Calculated properties

[r2SCAN+rVV10] Pt(111)/Pca2_1-Hf0.5Zr0.5O2(111)/Pt(111) junction in short circuit, 6 cation planes thick, ordered alloy, fcc Pt strained to fit the film, abrupt single-domain model, polarization counted from cubic fluorite, with Ta in place of all the outermost cations and 1/2 O added for each outermost cation at its top interface, polarized toward the top interface, at the interface that the polarization points toward (remark: not checked against measurements; an electrode reconstructed; the film reconstructed here): areal density of contacts from the film's O to the electrode's Pt = 6.6 per nm², shortest length of contacts from the film's O to the electrode's Pt = 2.27 Å, mean length of contacts from the film's O to the electrode's Pt = 2.34 Å, areal density of contacts from the film's Ta to the electrode's Pt = 13.3 per nm², shortest length of contacts from the film's Ta to the electrode's Pt = 2.52 Å, mean length of contacts from the film's Ta to the electrode's Pt = 3.15 Å